Computed values

ScZrSnC (space group P-6m2, no. 187), N-for-C substitution, 1 out of 8 by WC (remark: doubtful: it includes the strain energy of another functional's geometry) => substitutional energy -2.7 eV
TiNb₂Sb (space group P4₂/mmc, no. 131), Sn-for-Sb substitution, 1 out of 8 by r2SCAN+rVV10 => substitutional energy 0.5 eV
Ga₆PAs₄Sb (space group Pmm2, no. 25), Si-for-As substitution (site 3 of 4), 1 out of 8 by DFT-HSE06 (remark: doubtful: it includes the strain energy of another functional's geometry) => substitutional energy 1.9 eV
RbK₂Cu₃As₂ (space group R-3m, no. 166), Sn-for-As substitution, 1 out of 8 by DFT-PBEsol => substitutional energy 1.9 eV
TiSi₄C₅ (space group Imm2, no. 44), Ge-for-C substitution (next to 4 Si), 1 out of 25 by r2SCAN+SOC (remark: doubtful: it includes the strain energy of another functional's geometry) => substitutional energy 3.4 eV
Sc₃VRu₄ (space group R-3m, no. 166), Ti-for-vanadium substitution, 1 out of 4 by PET-MAD-S 1.6 (machine-learned potential) => substitutional energy -0.7 eV
Ba₄PdP₂ (space group I-42d, no. 122), Cu-for-Pd substitution, 1 out of 4 by PET-OMat-S (machine-learned potential) => substitutional energy 1.3 eV
In₃P₂Sb (space group Cm, no. 8), Ga-for-In substitution (site 1 of 6), 1 out of 18 by r2SCAN+SOC (remark: doubtful: it includes the strain energy of another functional's geometry) => substitutional energy 0.1 eV
WMn4Al (space group F-43m), Re substituting for Mn, 1 in 16 by MS-PBEl (remark: doubtful: it includes the strain energy of another functional's geometry) => substitutional energy 0.1 eV
Sc₂Ir₅P₂ (space group P4/mmm, no. 123), Au-for-Ir substitution (14-fold site), 1 out of 20 by DFT-HSE06 => substitutional energy 0.1 eV
Pd2Au (space group I4/mmm), Ga substituting for Au, 1 in 9 by DFT-r2SCAN (remark: doubtful) => substitutional energy -1.4 eV
Zr₂TiNi₄Sb₄ (space group I-42m, no. 121), P-for-Sb substitution (site 1 of 2), 1 out of 12 by DFT-HSE06 (remark: doubtful: it includes the strain energy of another functional's geometry) => substitutional energy 0.1 eV
HfPd3Ga2 (space group P-3m1), Li substituting for Pd (next to 7 Ga, 1 Hf and 6 Pd), 1 in 18 by PET-MAD-S 1.6 (machine-learned potential) => substitutional energy 0.3 eV
PbSnSSe (space group Cm, no. 8), Te-for-Se substitution (next to 2 Pb and 3 Sn), 1 out of 6 by DFT-HSE06 (remark: doubtful: it includes the strain energy of another functional's geometry) => substitutional energy 0.5 eV
ordered Mg₀.₅Cd₀.₅Te (space group P1, no. 1), Hg-for-Cd substitution (site 1 of 2), 1 out of 8 by AM05 (remark: doubtful: it includes the strain energy of another functional's geometry) => substitutional energy 0.5 eV
pentatitanium trisilicide (space group P6₃/mcm, no. 193), Ni-for-Ti substitution (15-fold site), 1 out of 20 by DFT-r2SCAN => substitutional energy 1.6 eV
Sc₃PtGa₂Al₃ (space group P-62m, no. 189), Mn-for-Sc substitution, 1 out of 9 by DFT-PBEsol => substitutional energy 2.4 eV
A15 Cr₃Ir, Cd-for-Ir substitution, 1 out of 8 by r2SCAN+rVV10+SOC => substitutional energy 2.7 eV
potassium dichloroiodate(I) (space group R-3m, no. 166), Br-for-I substitution, 1 out of 7 by SevenNet-0 (machine-learned potential) => substitutional energy 0.2 eV
calcium sulphate (space group I4₁/a, no. 88), Ag-for-Ca substitution, 1 out of 8 by DFT-PBEsol => substitutional energy 8.4 eV
CoSn2 (space group I4/mcm), Pt substituting for Co, 1 in 8 by DFT-HSE06 => substitutional energy -1.6 eV
CsSnSb (space group P3m1, no. 156), Se-for-Sb substitution, 1 out of 9 by DFT (LDA) (remark: doubtful: it includes the strain energy of another functional's geometry) => substitutional energy -0.1 eV
Co₃Si (space group I4/mcm, no. 140), Ga-for-Si substitution, 1 out of 8 by PET-OMat-S (machine-learned potential) => substitutional energy 1.2 eV
ScAlTiO₅ (space group Cmc2₁, no. 36), S-for-O substitution (site 4 of 5), 1 out of 30 by DFT (LDA) (remark: doubtful: it includes the strain energy of another functional's geometry) => substitutional energy 4.0 eV